{"compound": "single P adatom on clean InAs(110)", "method": "HSE06+D3(BJ)//r²SCAN+rVV10", "remark": "not checked against measurements; the adatom is metastable, as it's lower once it enters or rearranges the surface", "adsorption energy referenced to the isolated gas-phase atom (negative if bound) [eV]": -2.258}
{"compound": "Ru/ML-WS₂ (single adatom) at 1.5% biaxial tension", "method": "HSE06+D3(BJ)//r²SCAN+rVV10", "remark": "the same calculation in r2SCAN+rVV10 missed its lab check on metal adatoms", "adsorption energy referenced to the isolated gas-phase atom (negative if bound) [eV]": -2.510}